With HSE06, we obtain for a Si dangling bond back-bonded to three O atoms near the Si(001)/SiO2 interface, model 3 (3.6 Å into the amorphous SiO2 from interface 2, total charge 0, reaction: Si-H + NH3 → Si-NH2 + H2) (remark: one path at one site in one model; an end point may not be fully relaxed; the reactants have a lower arrangement; not checked against measurements) an initial-state energy relative to the isolated neutral passivated site and gas-phase NH3 of 0.21 eV.